First-principles data

the cesium gold chloride Cs2AuCl [R-3m, no. 166] was studied in vdW-DF2, where its me* equals 0.43 m0.
the silver calcium strontium chloride Ag2CaSrCl6 [R3, no. 146] was studied in vdW-DF3-opt2, where its me* equals 0.41 m0.
the calcium cadmium zinc telluride CaCdZn2Te4 [P-4m2, no. 115] was studied in r2SCAN, where its me* equals 0.15 m0.
Within r2SCAN, Cu4Zn2Si2Se7S [Pm] is found to have a me* of 0.15 m0.
Within mBEEF, Li2CaSiSTe3 [Cm, no. 8] (remark: doubtful: it relaxed to a cell whose proportions differ from the given one's by over 8%) is found to have a me* of 0.45 m0.
the lead cadmium selenide PbCd5Se6 [R3, no. 146] was studied in PBEsol, where its me* equals 0.18 m0.
CaNbNO2 [P4mm] was studied in PBEsol (remark: doubtful), where its me* equals 0.60 m0.
Within PBEsol, AsVO4 [I41/amd, no. 141] is found to have a me* of 0.76 m0.
Within PBEsol+D3(BJ), Zn3S2Te [P3m1, no. 156] is found to have a me* of 0.14 m0.
GaLiSSe [I212121, no. 24] was studied in PBEsol, where its me* equals 0.28 m0.
Within PBEsol, SrCa2TeO6 [R-3] is found to have a me* of 0.50 m0.
Ag2BeSiSe4 [I-4, no. 82] was studied in r2SCAN+D4, where its me* equals 0.17 m0.
Within r2SCAN+rVV10, Zr2SnPtS8 [P3m1] is found to have a me* of 0.62 m0.
PdCs2Br3Cl [Amm2, no. 38] was studied in EV93 (remark: doubtful), where its me* equals 1.18 m0.
Within SOGGA, the scandium gold sulfide ScAuS2 [P3m1, no. 156] (remark: doubtful) is found to have a me* of 0.26 m0.
Within LDA, the thallium magnesium bismuth bromide TlMgBiBr6 [P312, no. 149] is found to have a me* of 0.83 m0.
Within r2SCAN+D3(BJ), Al2SiSe [I-42d, no. 122] is found to have a me* of 0.35 m0.
the lithium yttrium telluride LiYTe2 [P3m1, no. 156] was studied in HSE06, where its me* equals 0.61 m0.
AuCs5O2Te [P4/mmm, no. 123] was studied in LAK, where its me* equals 1.02 m0.
Within r2SCAN+rVV10, ZnCu2GeSeS3 [Cm, no. 8] is found to have a me* of 0.14 m0.
Ti2CN4 [P-3m1, no. 164] was studied in r2SCAN, where its me* equals 1.09 m0.
Within r2SCAN+rVV10, MgGeZn2SO3 [Pmm2, no. 25] (remark: doubtful) is found to have a me* of 0.64 m0.
TaRbSI4 [C2, no. 5] was studied in r2SCAN+D3(BJ) (remark: doubtful), where its me* equals 1.11 m0.
Within HSE06, Al2GaB2As5 [R3m, no. 160] is found to have a me* of 0.15 m0.